{"compound": "single interstitial Ni atom in a-ZnSnO3", "system": "charge +3, mean over cells' lowest sites", "method": "r2SCAN", "remark": "this method missed its lab check; a learned potential made the glass; charge or spin leaves the guest in some cells", "nearest-neighbour distance from Ni [Å]": 1.90}
{"compound": "Ge", "space_group": "Fd-3m", "system": "Ni_Ge at a Lomer edge dislocation, Burgers vector 1/2⟨110⟩, line along ⟨110⟩, glide plane (001), core structure: 5/7 ring, one defect per 16.1 Å of line", "method": "r2SCAN", "remark": "the crystal between the cell's cores is strongly sheared", "Ni nearest-neighbour distance at the dislocation core (q = -1) [Å]": 2.25, "Löwdin atomic charge of Ni at the dislocation core (defect charge state -1) [e]": 0.59, "Hirshfeld-projected atomic moment of nickel at the dislocation core for defect charge -1 [μB]": 0.42, "separation between the most favourable binding site and the centre of the dislocation core in charge state -1 [Å]": 9.0, "Voronoi excess volume, before segregation, of its most favourable core site at charge -1 [%]": 2.0}
{"compound": "one additional Ni atom in an amorphous SiO2 network carrying one OH group per six Si atoms", "system": "charge +1, mean over cells' lowest sites", "method": "r2SCAN", "remark": "this method missed its lab check; the glass is a bond-switching model", "nearest-neighbour distance from Ni [Å]": 2.01}
{"compound": "an extra Ni atom in amorphous MgAl2O4", "system": "charge +2, mean over cells' lowest sites", "method": "r2SCAN", "remark": "this method missed its lab check; a learned potential made the glass", "nearest-neighbour distance from Ni [Å]": 1.98}
{"compound": "an extra Ni atom in fluorosilicate glass (SiOF) with 7% F", "system": "charge +2, mean over cells' lowest sites", "method": "r2SCAN", "remark": "this method missed its lab check; the glass is a bond-switching model", "nearest-neighbour distance from Ni [Å]": 1.99}